## BaSr2(BO3)2 (space group C2/m)
HSE06 results
theoretical smallest direct gap: 4.68 eV
theoretical SOC-corrected band gap: 4.68 eV

## Hf6RhIr5 (space group C2/m, No. 12)
r2SCAN results
imaginary dielectric function ε_2 (interband only) at 3 eV: 15
imaginary dielectric function ε_2 (interband only) at 5 eV: 15

## FeTaTe2 (space group Cm)
r²SCAN+rVV10 results
ratio of bulk to shear moduli (K/G): 2.12
longitudinal wave velocity: 2.99 km s⁻¹
shear sound velocity: 1.61 km s⁻¹
average acoustic velocity: 1.79 km s⁻¹
Θ_D: 184 K
minimum lattice thermal conductivity: 0.41 W/m-K

## SrPd4Zn2Al (space group R-3m, No. 166)
r2SCAN results
imaginary dielectric function ε_2 (interband only) at 3 eV: 6.9
imaginary dielectric function ε_2 (interband only) at 5 eV: 4.4